Simulation summary

formula & symmetry & system & method & remark & result \\
\hline
In2PbC & P6_3/mmc & fixed In2SnC cell & PET-OMAD-S (machine-learned potential) & - & Voigt–Reuss–Hill shear modulus 33.50 GPa; VRH-averaged elastic modulus E 88.28 GPa; c11 146.5 GPa; c12 57.29 GPa; c13 47.68 GPa; c33 130.4 GPa \\
TaWS2Se2 & Pm & - & SevenNet-0 (machine-learned potential) & doubtful: it includes the strain energy of another functional's geometry & E_f -0.8 eV per atom \\
TaSnSi4CGe5 & R3 & - & MACE-MPA-0 (machine-learned potential) & without LO-TO splitting & highest optical phonon frequency at Γ 694 cm⁻¹ \\
MoCr5 & Cmmm & - & mBEEF & - & N(E) within ~0.2 eV of EF 0.578 states/eV per atom \\
NaIn2I3 & Immm & - & PBEsol & - & εs 17 \\
ordered CuIn0.25Ga0.25Al0.5S2 & Amm2 & +1% strain applied along the [100] axis & PBEsol & - & effective mass of electrons 0.15 m₀ \\
PbZn7S7Se & P3m1 & - & r²SCAN & - & mean atomic volume 21 Å³ per atom \\
ordered BBr1.5I1.5 & Pm & at 8 GPa & HSE06+D3 & - & lattice parameter along the a axis 6.051 Å; b-axis lattice constant 6.083 Å; unit-cell edge length c 6.152 Å; density ρ 5.404 g/cc; mean nearest-neighbour distance 1.952 Å; minimum first-shell distance around I 2.067 Å \\
UZnGa & P6_3/mmc & - & HSE06 & doubtful & E_f -0.4 eV per atom \\
Ni2AuSn4 & R-3m & +1.2% biaxial strain in the (11-20) plane & PET-MAD-S 1.6 (machine-learned potential) & - & strain energy 2.656 meV per atom; mean in-plane stress σ∥ (positive = tensile) 1.767 GPa \\
POF & P4_12_12 & - & HSEsol & - & computed Eg 3.7 eV \\
FeNi5Pd & Imm2 & - & r²SCAN & - & net spin moment 1.0 μ_B/atom \\
NaRhCl6 & R-3 & - & SevenNet-l3i5 (machine-learned potential) & - & c44 4.34 GPa; ν_VRH 0.341; longitudinal wave velocity of the polycrystalline aggregate 2.387 km/s; transverse elastic wave velocity in the polycrystal 1.172 km/s; Debye temperature from elastic constants 131.1 K \\
C10H8N2S2 & P2_1/c & - & LC-ωPBE & - & computed minimum vertical band gap 8.873 eV \\
PtCo2PdNi4 & Pmmm & +0.5% uniaxial strain along [100] & PBEsol & - & N(E) within ~0.2 eV of EF 1.448 states/eV per atom; spin polarization around the Fermi energy -76.27 %; largest local magnetic moment (spin contribution) 1.786 μB; strain energy 0.147 meV per atom; uniaxial stress σ (positive in tension) 0.855 GPa \\
Sc3Mn2IrSnGe2 & Amm2 & +1.5% uniaxial strain along [010] & PBEsol+DMFT & - & highest long-lived on-site d-electron moment in the paramagnetic (PM) phase 2.968 μB; max. instantaneous d moment 3.249 μB \\